First-principles data

| compound | symmetry | case | method | remark | computed lowest direct band-gap energy E_dir [eV] |
|---|---|---|---|---|---|
| tetragonal PbSnO2 | P4mm | (001) biaxial strain, ε = +3.6% | LDA | - | 1.552 |
| tetragonal ordered Sn0.5Si0.5O2 | P-42_1m | - | GGA-PBE | - | 1.732 |
| Cs2ZrF6 | P-3m1 | - | HSE | - | 9.284 |
| Sr2Ti2O3Se3 | Cmmm | - | HSE | doubtful: the step to a band edge, which was taken from another method's bands, may not hold here | 0.922 |
| tetragonal ScGaB2N4 | P-42m | +0.8% axial strain in the [110] direction | r²SCANh | - | 3.766 |
| rhombohedral Li2TaNbO6 | R3 | - | GGA-PBEsol | - | 4.124 |
| CdI2 | - | 2D slab | rSCAN | - | 3.099 |
| BiSb | R3m | - | HSE03 | doubtful: the gap is so narrow that the bands may be crossed or inverted | 0.521 |
| monoclinic InGa2BN4 | Cm | - | GGA-PBEsol | - | 1.243 |
| SnPtS2Se2 | - | 2D slab, both in-plane lattice constants changed by -1.2% | HSEsol | - | 2.057 |
| PbTiCl3I3 | - | 2D slab, both in-plane lattice constants changed by +0.8% | HSEsol | - | 2.278 |
| monoclinic ordered Ge1.5Si1.5N4 | Pm | (001) biaxial strain, ε = -0.8% | HSE06@PBE | - | 5.027 |